Simulation summary

MACE-MPA-0 (machine-learned potential) run on Na4ZnMgSi2Se8 (space group #38), at p = 2 GPa finished: V/N = 26.2 A^3/atom
PBEsol run on VFeAs2O8F2 (space group #2) finished: V/N = 12.6 A^3/atom